| crystal | system | method | remark | result |
|---|---|---|---|---|
| rutile TiO2/HfO2 (100) superlattice | 2/2 cation-layer stacking, stress-free Pc structure, axes of the ideal rutile cell | PBEsol on r²SCAN+rVV10 geometries | not checked against measurements | mean Z*_aa(Ti) 5.11 e; average Born effective charge of Ti along the b axis 5.87 e; average Born effective charge of Ti along the c axis 6.20 e; mean Z*_aa(Hf) 6.25 e; average Born effective charge of Hf along the b axis 5.63 e; average Born effective charge of Hf along the c axis 6.22 e |
| rutile TiO2/GeO2 (100) superlattice | 1/3 cation-layer sequence, stress-free, sp. gr. P2/m, ideal rutile axis convention | PBEsol on r²SCAN+rVV10 geometries | not checked against measurements | mean Z*_aa(Ti) 4.31 e; average Born effective charge of Ti along the b axis 4.89 e; average Born effective charge of Ti along the c axis 7.60 e; mean Z*_aa(Ge) 4.58 e; average Born effective charge of Ge along the b axis 4.43 e; average Born effective charge of Ge along the c axis 4.44 e |
| perovskite CaTiO3 with 7 Hf for Ti in 8 formula units | one quasi-random cell, stress-free, space group P-1, pseudocubic axes a ≤ b ≤ c | PBEsol on r²SCAN+rVV10 geometries | not checked against measurements | mean Z*_aa(Ti) 6.05 e; average Born effective charge of Ti along the b axis 5.97 e; average Born effective charge of Ti along the c axis 6.16 e; mean Z*_aa(O) -2.69 e; average Born effective charge of O along the b axis -2.73 e; average Born effective charge of O along the c axis -2.75 e |
| rutile-type TiO2 with 2 substitutional B on the Ti sublattice and 1 vacancy on the O sublattice per 16-formula-unit cell | lowest-energy arrangement identified, zero stress, space group P1, ideal rutile cell setting with a ≤ b | PBEsol on r²SCAN+rVV10 geometries | not checked against measurements | mean Z*_aa(Ti) 5.81 e; average Born effective charge of Ti along the b axis 5.92 e; average Born effective charge of Ti along the c axis 6.62 e; mean Z*_aa(B) 2.41 e; average Born effective charge of B along the b axis 2.34 e; average Born effective charge of B along the c axis 3.87 e |
| perovskite (BaTiO3)_8 cell with 1 Ba missing and Nb occupying 2 of the Ti positions | most stable configuration found, fully relaxed, monoclinic Cm, pseudocubic a ≤ b ≤ c | PBEsol on r²SCAN+rVV10 geometries | not checked against measurements | mean Z*_aa(Ti) 6.32 e; average Born effective charge of Ti along the b axis 6.32 e; average Born effective charge of Ti along the c axis 6.27 e; mean Z*_aa(O) -3.02 e; average Born effective charge of O along the b axis -3.02 e; average Born effective charge of O along the c axis -3.04 e |
| rutile TiO2 | (101) film strained 50% of the way to the lattice of MoO2, space group P1, the ideal rutile cell's axes | PBEsol on r²SCAN+rVV10 geometries | not checked against measurements; its symmetry isn't settled | mean Z*_aa(Ti) 5.76 e; average Born effective charge of Ti along the b axis 5.97 e; average Born effective charge of Ti along the c axis 7.58 e; mean Z*_aa(O) -2.88 e; average Born effective charge of O along the b axis -2.99 e; average Born effective charge of O along the c axis -3.79 e |
| Mg-substituted anatase TiO2 with 1 Mg on the Ti sublattice and 1 vacancy on the O sublattice per 8 f.u. | lowest-energy arrangement identified, unstressed, Cm, a ≤ b in the ideal anatase setting | PBEsol on r²SCAN+rVV10 geometries | not checked against measurements; the anatase cell is probably only metastable | mean Z*_aa(Ti) 6.23 e; average Born effective charge of Ti along the b axis 5.36 e; average Born effective charge of Ti along the c axis 5.50 e; mean Z*_aa(Mg) 2.32 e; average Born effective charge of Mg along the b axis 1.82 e; average Born effective charge of Mg along the c axis 2.55 e |
| rutile-type TiO2 with 2 substitutional Y on the Ti sublattice and 2 interstitial Li per 8-formula-unit cell | lowest arrangement found, stress-free, space group Ima2, the ideal rutile cell's axes a ≤ b | PBEsol on r²SCAN+rVV10 geometries | not checked against measurements | mean Z*_aa(Ti) 5.21 e; average Born effective charge of Ti along the b axis 5.21 e; average Born effective charge of Ti along the c axis 5.74 e; mean Z*_aa(Y) 4.10 e; average Born effective charge of Y along the b axis 4.10 e; average Born effective charge of Y along the c axis 4.85 e |
| a (111) superlattice of perovskite SrTiO3 and BaTiO3 | 1 and 1 cation planes in turn, stress-free, space group R3m, pseudocubic axes a ≤ b ≤ c | PBEsol on r²SCAN+rVV10 geometries | not checked against measurements | mean Z*_aa(Ti) 6.68 e; average Born effective charge of Ti along the b axis 6.68 e; average Born effective charge of Ti along the c axis 6.68 e; mean Z*_aa(O) -3.12 e; average Born effective charge of O along the b axis -3.12 e; average Born effective charge of O along the c axis -3.12 e |
| TiO2 in its anatase form | +0.5% biaxially strained (001) film, I41/amd structure, axes as in the parent anatase cell, taking a ≤ b | PBEsol on r²SCAN+rVV10 geometries | not checked against measurements | mean Z*_aa(Ti) 6.55 e; average Born effective charge of Ti along the b axis 6.55 e; average Born effective charge of Ti along the c axis 5.77 e; mean Z*_aa(O) -3.27 e; average Born effective charge of O along the b axis -3.27 e; average Born effective charge of O along the c axis -2.89 e |
| rutile TiO2/ZrO2 (110) superlattice | 1 and 1 cation planes in turn, stress-free, space group Pc, the ideal rutile cell's axes a ≤ b | PBEsol on r²SCAN+rVV10 geometries | not checked against measurements | mean Z*_aa(Ti) 5.18 e; average Born effective charge of Ti along the b axis 5.18 e; average Born effective charge of Ti along the c axis 6.56 e; mean Z*_aa(Zr) 5.89 e; average Born effective charge of Zr along the b axis 5.89 e; average Born effective charge of Zr along the c axis 6.37 e |
| perovskite SrTiO3:Hf (1 Hf_Ti per 4 f.u.) | P1 phase, (110) film, biaxial strain of -2%, a ≤ b in pseudocubic notation | PBEsol on r²SCAN+rVV10 geometries | not checked against measurements; for one orientation of the dopants | mean Z*_aa(Ti) 6.51 e; average Born effective charge of Ti along the b axis 6.55 e; average Born effective charge of Ti along the c axis 6.92 e; mean Z*_aa(O) -3.01 e; average Born effective charge of O along the b axis -3.02 e; average Born effective charge of O along the c axis -3.12 e |
| anatase TiO2 with 1 Ba for Ti and 2 interstitial H in 8 formula units | lowest arrangement found, stress-free, space group Cm, the ideal anatase cell's axes a ≤ b | PBEsol on r²SCAN+rVV10 geometries | not checked against measurements | mean Z*_aa(Ti) 6.07 e; average Born effective charge of Ti along the b axis 6.10 e; average Born effective charge of Ti along the c axis 5.61 e; mean Z*_aa(Ba) 2.61 e; average Born effective charge of Ba along the b axis 2.54 e; average Born effective charge of Ba along the c axis 3.20 e |
| hafnium-alloyed rutile TiO2 containing 1 Hf in place of Ti per 8 formula units | C2 phase, (001) thin film with +2% in-plane biaxial strain, axes as in undistorted rutile, a ≤ b | PBEsol on r²SCAN+rVV10 geometries | not checked against measurements | mean Z*_aa(Ti) 5.64 e; average Born effective charge of Ti along the b axis 5.64 e; average Born effective charge of Ti along the c axis 7.33 e; mean Z*_aa(Hf) 5.70 e; average Born effective charge of Hf along the b axis 5.70 e; average Born effective charge of Hf along the c axis 7.09 e |
| perovskite CaTiO3 with 1 La for Ca and 1 N for O in 8 formula units | lowest arrangement found, stress-free, space group P1, pseudocubic axes a ≤ b ≤ c | PBEsol on r²SCAN+rVV10 geometries | not checked against measurements | mean Z*_aa(Ti) 6.74 e; average Born effective charge of Ti along the b axis 6.69 e; average Born effective charge of Ti along the c axis 6.96 e; mean Z*_aa(O) -3.17 e; average Born effective charge of O along the b axis -3.17 e; average Born effective charge of O along the c axis -3.05 e |
| rutile TiO2 | (100) film strained 50% of the way to the lattice of WO2, space group Pnnm, the ideal rutile cell's axes | PBEsol on r²SCAN+rVV10 geometries | not checked against measurements; its symmetry isn't settled | mean Z*_aa(Ti) 5.86 e; average Born effective charge of Ti along the b axis 6.21 e; average Born effective charge of Ti along the c axis 7.71 e; mean Z*_aa(O) -2.93 e; average Born effective charge of O along the b axis -3.11 e; average Born effective charge of O along the c axis -3.85 e |